Task: estimate the DFT (PBEsol) result for the (11-20) surface of MgPtO3 (R3c) (5.2 Å film).
Answer: computed band gap 0.00 eV

Task: estimate the DFT-LDA result for GaGeSbSe (P3m1) (remark: doubtful: it relaxed to a cell whose proportions differ from the given one's by over 8%).
Answer: elastic constant C44 19.32 GPa and Poisson's ratio (Hill average) 0.244

Q: What does HSE06 hybrid DFT give for Ba5F2N4Ta (Cm)?
A: The density of states within about 0.4 eV of the Fermi level is 0.166 states/eV per atom.

Task: estimate the HSE06 hybrid DFT result for a Sn dopant on a Sc site (site 2 of 4) in O9Sc4Sr3 (R3) (sublattice concentration 1/8) (remark: doubtful: the run may have ended in a false, metastable or unconverged electronic or spin state).
Answer: computed widest gap near the Fermi level 2.711 eV, computed gap between filled and empty levels 0.000 eV, net spin moment of the cell 0.500 μB and largest spin moment on one atom 0.187 μB